Simulation summary

We ran r2SCAN+rVV10 on the reaction CF3C2H4SH → C3H4F3S* + H* (by S-H scission, opening one of the surface's Si-O bonds) on amorphous SiO2 with 4.1 OH per nm² (1.45 nm² cell) (remark: one patch of a glass that a learned potential made; the slab has a lower form) and found that its length of the new H-O bond in the product is 0.97 Å and its length of the new S-Si bond in the product is 2.12 Å.

We ran r2SCAN+rVV10 on the reaction RuO3(OH)* + H2 → (RuO3(OH)·H2)* (with its H-H bond parted) on hydroxylated monoclinic ZrO2(-111), with 4.5 bridging OH per nm², carrying the product of O-H* + RuO4 → O-RuO3(OH)* (1.33 nm² cell) and found that its length of the new H-O bond in the product (shorter of two) is 0.97 Å and its length of the new H-O bond in the product (longer of two) is 0.97 Å.

When the reaction C3H9Si* + H2O → C3H10OSi + H* at a full inhibitor layer of (dimethylamino)trimethylsilane (bound by SiMe3(NMe2) + H* → SiC3H9* + C2H7N; 2.5 per nm²) on amorphous HfO2 film surface with an areal OH density of 6.7/nm² (1.19 nm² cell) is calculated with r2SCAN+rVV10 (remark: one patch of a glass that a learned potential made), the length of the new H-O bond in the product (shorter of two) is 0.96 Å and the length of the new H-O bond in the product (longer of two) is 0.96 Å.

We ran r2SCAN+rVV10 on the reaction aniline → NHPh* + H* (by N-H scission) on amorphous Al2O3 with 7.2 × 10¹⁴ F atoms/cm² (1.11 nm² cell) (remark: one patch of a glass that a learned potential made; the slab has a lower form) and found that its length of the new H-O bond in the product is 0.97 Å and its length of the new N-Al bond in the product is 1.80 Å.